Computed values

- tetragonal RbMnAs [P4/nmm], neutral V_As defect, 24-atom supercell: HSE06 hybrid DFT (remark: doubtful: this method may have relaxed the cell to another structure than the given one) DOS within ~0.4 eV of EF 0.200 states/eV per atom, near-EF spin polarization -3.14 %, total spin moment ms of the cell 1.639 μ_B, largest local magnetic moment (spin contribution) 4.292 μ_B
- SnPt2O6, neutral V_O defect (next to 1 Pt and 2 Sn) in a sheet, 27-atom supercell: r2SCAN meta-GGA (remark: doubtful) ionization potential 7.02 eV
- hexagonal Ga2TeSe [P63mc], two-dimensional (2D) nanosheet, 2-layer: HLE16 (remark: doubtful) ionization potential 7.09 eV
- tetragonal PtCu3(100) [I4/mmm], 5.6 Å thick film: WC DOS within ~0.2 eV of EF 0.343 states/eV per atom
- AlB2-type YB2 [P6/mmm], W substituting for Y, 1 in 18: TM DOS within ~0.4 eV of EF 0.296 states/eV per atom
- orthorhombic MnPd5Ni6 [Pmm2]: BEEF-vdW net magnetization 0.75 μ_B/atom
- SrYAuS3 [P21/m]: HSE06 hybrid DFT calculated bandgap 1.18 eV
- orthorhombic Sn4Si2Ge5N [Amm2], two solute atoms far from each other: DFT (PBEsol) (remark: doubtful: the cells may differ in a second way, such as a distortion that only some of them made, so their differences needn't come from the stated change) pair interaction energy E_int (negative values indicate attraction) 0.638 eV
- hexagonal CrSnO2 [P63/mmc]: DFT-LDA (remark: doubtful) DOS within ~0.4 eV of EF 0.223 states/eV per atom
- MgLaNi2P2 [P-3m1], (11-20) surface, 4.0 Å film: PBEsol+DMFT largest paramagnetic-state d-shell local moment at long times 0.050 μ_B, largest unscreened (instantaneous) d-shell local moment 0.947 μ_B, m*/m_band 1.165
- hexagonal La2Rh3Ge [P63/mmc]: r2SCAN meta-GGA DOS within ~0.4 eV of EF 0.639 states/eV per atom
- cubic Ir4Rh4Zn4AlIn3 [P-43m]: MACE-MPA-0 (machine-learned potential) shear modulus (VRH average) 68.86 GPa, polycrystalline Young's modulus (Hill) 182.1 GPa, elastic tensor component C11 223.3 GPa, elastic tensor component C12 144.0 GPa, elastic tensor component C44 99.64 GPa, Γ-point frequency of the computational cell's topmost phonon branch 250.3 cm⁻¹
- monoclinic In3Al4As7 [Cm], O_As defect (site 1 of 7), 1 in every 21 substituted: DFT (PBEsol) (remark: doubtful: the moment doesn't fit the electron count, so bands are partly filled on this k-mesh) total spin moment ms of the cell 0.636 μ_B, largest local magnetic moment (spin contribution) 0.062 μ_B
- tetragonal Mg3La4Ge(110) [P4/mmm], 13.9 Å thick film: r2SCAN meta-GGA surface energy 0.81 J/m²
- tetragonal Y5CuGa4(101) [P4/mmm], 3.4 Å thick film: HISS DOS within ~0.2 eV of EF 0.841 states/eV per atom
- monoclinic RbGaP(010) [C2/m], 9.9 Å thick film: DFT (PBEsol) calculated bandgap 0.51 eV